With r2SCAN on HSE06 geometries, we obtain for a missing oxygen atom complexed with niobium on the hafnium site (V$_\text{O}$–Nb$_\text{Hf}$) in monoclinic HfO$_{2}$ (charge +2, spin 1/2, on the O site with 3 Hf at a mean 2.08 Å, about C1 symmetry, nucleus: Hf with 7 O at 2.04 to 2.27 Å, 3.42 Å from the atom with the most spin) a net spin within the atom's Voronoi cell of 0.004 electrons.
Calculations on cobalt on the magnesium site (Co$_\text{Mg}$) in periclase (MgO) (charge +2, spin 1/2, about D3d symmetry, nucleus: Mg with 6 O at 2.07 to 2.13 Å, 2.99 Å from the atom with the most spin, mean of 12 alike) with HSE06 yield a net spin within the atom's Voronoi cell of 0.001 electrons.